Computed values

We ran r2SCAN+rVV10 on tetragonal (P42/nmc) ZrO2 with Sm on 6.25% of the cation sites and compensating vacancies on 1.56% of the O sites (stress-free, one quasi-random Zr30Sm2O63 cell) and found that its average effective coordination number of Sm is 7.8, its mean bond length of samarium atoms is 2.361 Å, its average effective coordination number of Zr is 6.7, its mean bond length of zirconium atoms is 2.158 Å, its average effective coordination number of O is 3.4 and its mean bond length of oxygen atoms is 2.168 Å.